Calculated properties

Compound & Space group & Functional & Computed band gap [eV] \\
\hline
InSiPSe & P63mc & r²SCAN+rVV10 & 0.7 \\
Ga3Fe2N5 & I-4m2 & hybrid DFT (HSE06) & 2.2 \\